DFT results

r²SCAN+rVV10 predicts that titanium-doped Hf0.5Zr0.5O2 in the polar Pca2_1 phase, Ti on 6.25% of cation sites ((111) film at +2% biaxial strain, one quasi-random Hf15Zr15Ti2O64 cell) has a mass density ρ of 7.876 g/cm³ and an effective frequency of the polar phonons of 277 cm-1.
GGA-PBEsol predicts that randomly located silicon vacancy defects (V_Si) in RhSi [Pnma] (6.0 per 100 lattice sites, or 12% of the Si sites) (remark: a cell changed shape, which a film might not allow) has a ρ_calc of 8.13 g/cm³ and a relative volume difference from the pristine crystal with the same number of sites (uncertain by 0.5 percentage points or more) of -3.5 %.
r²SCAN+rVV10 predicts that tetragonal P42/nmc HfO2 with In and Ta substituting 6.25% and 6.25% of the cations, respectively (stress-free, one quasi-random Hf28In2Ta2O64 cell) (remark: the tetragonal cell is distorted, and is tetragonal only on average) has a mass density ρ of 10.325 g/cm³ and an effective frequency of the polar phonons of 178 cm-1.
r²SCAN+rVV10 predicts that polar o-ZrO2 (Pca21) with 12.5% Y on the cation sublattice in adjacent-site clusters and 3.12% compensating vacancies on the O sublattice (stress-free, Zr28Y4O62 cell) (remark: the polar phase is strongly distorted) has a mass density ρ of 5.868 g/cm³ and an effective frequency of the polar phonons of 274 cm-1.
rev-vdW-DF2 predicts that solid Zn2(C14H25N2Si)2(Me)2 (C14H25N2Si has SMILES CC(C)C(C)(C)[Si](C)(C)[N-]Cc1ccccn1) (molecular crystal, space group P21/c, 2 formula units per primitive cell) has a D_calc of 1.378 g/cm³ and a unique-axis cell parameter of 9.745 Å.
rev-vdW-DF2 gives solid Mo(C5H12N2S)(CO)5 (C5H12N2S has SMILES CN(C)C(=S)N(C)C) (molecular crystal, space group P21/c, 4 formula units per primitive cell) a D_calc of 1.738 g/cm³, a unique-axis cell parameter of 10.623 Å and a lowest optical phonon frequency at q = 0 of 22 cm-1.
r²SCAN+rVV10 predicts that polar orthorhombic HfO2 (space group 29) with cation-site Ca at 3.12% and compensating O vacancies on 1.56% of the O sublattice ((001) film at -1% biaxial strain, one quasi-random Hf31CaO63 cell) has a mass density ρ of 10.404 g/cm³ and an effective frequency of the polar phonons of 318 cm-1.
r²SCAN+rVV10 predicts that P42/nmc Hf0.5Zr0.5O2 containing 3.12 cation% Al, 3.12 cation% Y and compensating vacancies on 1.56% of O sites (stress-free, one quasi-random Hf15Zr15AlYO63 cell) (remark: the tetragonal cell is distorted, and is tetragonal only on average) has a mass density ρ of 8.048 g/cm³ and an effective frequency of the polar phonons of 211 cm-1.
r²SCAN+rVV10 gives polar orthorhombic (Pca21) Hf0.5Zr0.5O2 with Sc on 12.5% of the cation sites and compensating vacancies on 3.12% of the O sites (stress-free, one quasi-random Hf14Zr14Sc4O62 cell) a mass density ρ of 7.680 g/cm³ and an effective frequency of the polar phonons of 264 cm-1.
r²SCAN+rVV10 predicts that monoclinic (P21/c) ZrO2 with Ti on 6.25% of the cation sites (clamped to the polar phase's (001) plane at +2% biaxial strain, in its own lowest orientation, one quasi-random Zr30Ti2O64 cell) has a mass density ρ of 5.727 g/cm³ and an effective frequency of the polar phonons of 340 cm-1.
r²SCAN+rVV10 predicts that cerium-doped Hf0.5Zr0.5O2 in the polar Pca2_1 phase, Ce on 6.25% of cation sites ((111) film at 0% biaxial strain, one quasi-random Hf15Zr15Ce2O64 cell) has a mass density ρ of 8.161 g/cm³ and an effective frequency of the polar phonons of 300 cm-1.
r²SCAN+rVV10 predicts that wurtzite AlN carrying Be on the cation sublattice at 4.17% site occupancy and O on the anion sublattice at 4.17% site occupancy (stress-free, one quasi-random Al46Be2N46O2 cell) has a mass density ρ of 3.257 g/cm³, an effective polar phonon frequency perpendicular to c of 668 cm-1 and an effective polar-mode frequency along the c-axis of 621 cm-1.
GGA-PBEsol predicts that N atoms dispersed at random in the lattice interstices of Rh [Fm-3m] (5.8 per 100 lattice sites) has a ρ_calc of 12.4 g/cm³ and a relative volume difference from the pristine crystal with the same number of sites (uncertain by 0.5 percentage points or more) of 3.6 %.
r²SCAN+rVV10 gives tellurium-doped ZrO2, monoclinic P21/c polymorph, 3.12% cation-site doping (stress-free, one quasi-random Zr31TeO64 cell) a mass density ρ of 5.856 g/cm³ and an effective frequency of the polar phonons of 344 cm-1.
r²SCAN+rVV10 gives the polar o-phase of ZrO2 (Pca2₁) ((001) film at -2% biaxial strain) a mass density ρ of 6.201 g/cm³ and an effective frequency of the polar phonons of 325 cm-1.
r²SCAN+rVV10 predicts that charge-compensated Gd-doped tetragonal HfO2 (P42/nmc) with Gd on 6.25% of cation sites and vacancies on 1.56% of O sites (clamped to the polar phase's (001) plane at 0% biaxial strain, in its own lowest orientation, one quasi-random Hf30Gd2O63 cell) (remark: the tetragonal cell is distorted, and is tetragonal only on average) has a mass density ρ of 10.300 g/cm³ and an effective frequency of the polar phonons of 254 cm-1.